First-principles data

Ni in place of one Si atom in the top plane of the Si-terminated TaSi2(10-12) surface, Ni relaxes off the site; BEEF-vdW on rescaled rev-vdW-DF2 geometries (remark: the same calculation in rev-vdW-DF2 missed its lab check on pure metals); Ni-for-Si replacement energy (reference states: ferromagnetic solid for Ni, elemental solid for Si) 1.29 eV; solute segregation energy (zero at the corresponding site 4.2 Å deep, negative where this site is more stable) 0.27 eV
N in place of one Si atom 0.3 Å below the Si-terminated C49-TiSi2(021) surface, axes a < c < b, N relaxes off the site; RPBE on rescaled rev-vdW-DF2 geometries (remark: the same calculation in rev-vdW-DF2 missed its lab check on pure metals; the real surface would probably be partly covered by its own adatoms); E_subst for N replacing Si, with μ(N) = E(NH3, gas) − (3/2)E(H2, gas) and μ(Si) = E(solid Si) per atom 0.72 eV; solute segregation energy (zero at the corresponding site 5.1 Å deep, negative where this site is more stable) -2.43 eV
substitutional Mo at a top-layer Si site of Co/Si-terminated CoSi(100); BEEF-vdW on rescaled rev-vdW-DF2 geometries (remark: the same calculation in rev-vdW-DF2 missed its lab check on pure metals; the clean slab may be magnetic); reaction energy ΔE for host + Mo(s) → Mo-substituted host + Si(s) 1.93 eV
single phosphorus solute atom on a substitutional site 3.0 Å below the (100) surface of molybdenum; BEEF-vdW on rescaled rev-vdW-DF2 geometries (remark: the same calculation in rev-vdW-DF2 missed its lab check on pure metals); E_subst for P replacing Mo, with μ(P) = E(PH3, gas) − (3/2)E(H2, gas) and μ(Mo) = E(solid Mo) per atom -0.20 eV; solute segregation energy (zero at the corresponding site 4.6 Å deep, negative where this site is more stable) -0.51 eV
I in place of one Si atom in the top plane of the Si-terminated tetragonal WSi2(112) surface, I relaxes off the site; BEEF-vdW on rescaled rev-vdW-DF2 geometries (remark: the same calculation in rev-vdW-DF2 missed its lab check on pure metals); incorporation energy of I in place of Si (I supplied by gaseous HI minus ½ H2, displaced atom going to crystalline Si) -0.73 eV; solute segregation energy (zero at the corresponding site 4.4 Å deep, negative where this site is more stable) -5.23 eV
Sn in place of one Si atom in the top plane of the Si-terminated tetragonal MoSi2(112) surface; rev-vdW-DF2 (remark: this method missed its lab check on pure metals); E_sub (Sn replacing Si, solid α-Sn and solid Si references) -0.48 eV; solute segregation energy (zero at the corresponding site 4.4 Å deep, negative where this site is more stable) -2.26 eV
Ni-substituted CoSi2(110) (one Co replaced in the terminating Co/Si plane); RPBE on rescaled rev-vdW-DF2 geometries (remark: the same calculation in rev-vdW-DF2 missed its lab check on pure metals); substitution energy (Ni taken from ferromagnetic solid Ni, Co returned to ferromagnetic solid Co) -0.16 eV; solute segregation energy (zero at the corresponding site 3.8 Å deep, negative where this site is more stable) -0.20 eV
substitutional Hf on the Ni site 3.8 Å below the Ni-terminated δ-Ni2Si(100) surface, unit cell with b < a < c; RPBE on rescaled rev-vdW-DF2 geometries (remark: the same calculation in rev-vdW-DF2 missed its lab check on pure metals; the clean slab may be magnetic; a whole plane shifted sideways, so it may depend on the slab's size); E_f(Hf_Ni) vs. solid Hf and FM bulk Ni 0.97 eV
substitutional Br on one Al site 4.7 Å below the Al-terminated θ-CuAl2(001) surface; rev-vdW-DF2 (remark: this method missed its lab check on pure metals); incorporation energy of Br in place of Al (Br supplied by gaseous HBr minus ½ H2, displaced atom going to crystalline Al) 1.80 eV
single titanium solute atom on a substitutional site 2.5 Å below the (110) surface of copper; BEEF-vdW on rescaled rev-vdW-DF2 geometries (remark: the same calculation in rev-vdW-DF2 missed its lab check on pure metals); reaction energy ΔE for host + Ti(s) → Ti-substituted host + Cu(s) 0.06 eV; solute segregation energy (zero at the corresponding site 3.7 Å deep, negative where this site is more stable) -0.24 eV
P in place of one Ti atom 1.3 Å below the Al-terminated Al3Ti(110) surface, P relaxes off the site; BEEF-vdW on rescaled rev-vdW-DF2 geometries (remark: the same calculation in rev-vdW-DF2 missed its lab check on pure metals); E_subst for P replacing Ti, with μ(P) = E(PH3, gas) − (3/2)E(H2, gas) and μ(Ti) = E(solid Ti) per atom 1.76 eV; solute segregation energy (zero at the corresponding site 4.0 Å deep, negative where this site is more stable) 0.11 eV
N-terminated (10-11) surface of epsilon-phase TaN containing one P-on-Ta point defect at a depth of 0.9 Å, P does not stay on-site when relaxed; RPBE on rescaled rev-vdW-DF2 geometries (remark: the same calculation in rev-vdW-DF2 missed its lab check on pure metals; metastable, as a structure with a displaced host atom lies lower); E_subst for P replacing Ta, with μ(P) = E(PH3, gas) − (3/2)E(H2, gas) and μ(Ta) = E(solid Ta) per atom 2.11 eV; solute segregation energy (zero at the corresponding site 3.3 Å deep, negative where this site is more stable) -2.08 eV
single bromine solute atom on a substitutional site 4.4 Å below the (10-11) surface of ruthenium; r2SCAN+rVV10 on rescaled rev-vdW-DF2 geometries (remark: the same calculation in rev-vdW-DF2 missed its lab check on pure metals); incorporation energy of Br in place of Ru (Br supplied by gaseous HBr minus ½ H2, displaced atom going to crystalline Ru) 4.54 eV
S in place of one Ni atom 3.8 Å below the Si-terminated NiSi2(111) surface, S relaxes off the site; r2SCAN+rVV10 on rescaled rev-vdW-DF2 geometries (remark: the same calculation in rev-vdW-DF2 missed its lab check on pure metals); ΔE_subst with H2S(g) → S + H2(g) as the S source and ferromagnetic Ni(s) as the Ni sink 4.65 eV
substitutional Ti at the Co site 4.1 Å below the Al/Co-terminated CoAl(110) surface; RPBE on rescaled rev-vdW-DF2 geometries (remark: the same calculation in rev-vdW-DF2 missed its lab check on pure metals); E_f(Ti_Co) vs. solid Ti and FM bulk Co 1.54 eV
Br in place of one Si atom 2.6 Å below the Si-terminated MnP-type RhSi(011) surface, axes b < a < c; rev-vdW-DF2 (remark: this method missed its lab check on pure metals); incorporation energy of Br in place of Si (Br supplied by gaseous HBr minus ½ H2, displaced atom going to crystalline Si) 3.72 eV
single nitrogen solute atom on a substitutional site 4.7 Å below the (111) surface of aluminum, N does not stay on-site when relaxed; BEEF-vdW on rescaled rev-vdW-DF2 geometries (remark: the same calculation in rev-vdW-DF2 missed its lab check on pure metals); E_subst for N replacing Al, with μ(N) = E(NH3, gas) − (3/2)E(H2, gas) and μ(Al) = E(solid Al) per atom 1.21 eV
single carbon solute atom on a substitutional site 2.2 Å below the (111) surface of rhodium, C does not stay on-site when relaxed; RPBE on rescaled rev-vdW-DF2 geometries (remark: the same calculation in rev-vdW-DF2 missed its lab check on pure metals); ΔE for host + CH4(g) → host with C in place of one Rh + 2 H2(g) + Rh(s) 3.09 eV; solute segregation energy (zero at the corresponding site 4.3 Å deep, negative where this site is more stable) -0.64 eV
Mo on Ta's site in amorphous Ta4N, mean over sites; RPBE on r2SCAN geometries (remark: not checked against measurements; a learned potential made the glass); E_sub with μ_Mo and μ_Ta set to the bulk elements 0.26 eV
Si-terminated IrSi(011) with one Ir atom 0.8 Å below the surface replaced by Ag, unit cell with b < a < c; BEEF-vdW on rescaled rev-vdW-DF2 geometries (remark: the same calculation in rev-vdW-DF2 missed its lab check on pure metals); reaction energy ΔE for host + Ag(s) → Ag-substituted host + Ir(s) 1.06 eV; solute segregation energy (zero at the corresponding site 3.5 Å deep, negative where this site is more stable) -0.56 eV
substitutional Ru on the Ni site in amorphous Ni50Ta50, avg. over sites; RPBE on r2SCAN geometries (remark: not checked against measurements; a learned potential made the glass; only 2 sites gave a value); E_sub with μ_Ru and μ_Ni set to the bulk elements 0.12 eV
single silicon solute atom on a substitutional site 2.2 Å below the (110) surface of tantalum; BEEF-vdW on rescaled rev-vdW-DF2 geometries (remark: the same calculation in rev-vdW-DF2 missed its lab check on pure metals); reaction energy ΔE for host + Si(s) → Si-substituted host + Ta(s) -0.21 eV; solute segregation energy (zero at the corresponding site 4.6 Å deep, negative where this site is more stable) 0.26 eV
one Ag atom filling a single Si vacancy in the top atomic layer of the Si-terminated (110) facet of Mo3Si; RPBE on rescaled rev-vdW-DF2 geometries (remark: the same calculation in rev-vdW-DF2 missed its lab check on pure metals); reaction energy ΔE for host + Ag(s) → Ag-substituted host + Si(s) 1.63 eV; solute segregation energy (zero at the corresponding site 3.2 Å deep, negative where this site is more stable) -1.01 eV
substitutional Sb on the Ta site in amorphous Ta2N, avg. over sites; PBEsol on r2SCAN geometries (remark: not checked against measurements; a learned potential made the glass); E_sub with μ_Sb and μ_Ta set to the bulk elements 2.26 eV
substitutional Ru on the Mo site in amorphous MoN, avg. over sites; RPBE on r2SCAN geometries (remark: not checked against measurements; a learned potential made the glass); E_sub with μ_Ru and μ_Mo set to the bulk elements 1.29 eV
P substituting for one Ni atom 5.2 Å beneath the (100) surface of ferromagnetic Ni; rev-vdW-DF2 (remark: this method missed its lab check on pure metals); substitution energy of P for Ni (P referenced to gas-phase PH3 minus 3/2 H2, Ni to ferromagnetic bulk Ni) -1.31 eV
F in place of one W atom 1.5 Å below the W(100) surface, F relaxes off the site; rev-vdW-DF2 (remark: this method missed its lab check on pure metals; metastable, as a structure with a displaced host atom lies over 1 eV lower); incorporation energy of F in place of W (F supplied by gaseous HF minus ½ H2, displaced atom going to crystalline W) 4.22 eV; solute segregation energy (zero at the corresponding site 4.6 Å deep, negative where this site is more stable) -0.73 eV
Cl in place of one Al atom 5.8 Å below the Al-terminated RuAl(100) surface; BEEF-vdW on rescaled rev-vdW-DF2 geometries (remark: the same calculation in rev-vdW-DF2 missed its lab check on pure metals); incorporation energy of Cl in place of Al (Cl supplied by gaseous HCl minus ½ H2, displaced atom going to crystalline Al) 5.17 eV
substitutional Sb at the Ni site 2.1 Å below the Al/Ni-terminated NiAl(110) surface; BEEF-vdW on rescaled rev-vdW-DF2 geometries (remark: the same calculation in rev-vdW-DF2 missed its lab check on pure metals; metastable, as a structure with a displaced host atom lies over 1 eV lower); substitution energy of Sb for Ni (Sb referenced to gas-phase SbH3 minus 3/2 H2, Ni to ferromagnetic bulk Ni) 1.89 eV; solute segregation energy (zero at the corresponding site 4.2 Å deep, negative where this site is more stable) -0.85 eV
Si-terminated NbSi2(10-12) with one Nb atom 3.3 Å below the surface replaced by Ni; BEEF-vdW on rescaled rev-vdW-DF2 geometries (remark: the same calculation in rev-vdW-DF2 missed its lab check on pure metals); Ni-for-Nb replacement energy (reference states: ferromagnetic solid for Ni, elemental solid for Nb) 1.76 eV; solute segregation energy (zero at the corresponding site 4.1 Å deep, negative where this site is more stable) -0.59 eV
substitutional Al on the Ta site in amorphous Cu50Ta50, avg. over sites; RPBE on r2SCAN geometries (remark: not checked against measurements; a learned potential made the glass; only 2 sites gave a value); E_sub with μ_Al and μ_Ta set to the bulk elements -0.43 eV
single bromine solute atom on a substitutional site 4.5 Å below the (111) surface of palladium; rev-vdW-DF2 (remark: this method missed its lab check on pure metals); incorporation energy of Br in place of Pd (Br supplied by gaseous HBr minus ½ H2, displaced atom going to crystalline Pd) 1.41 eV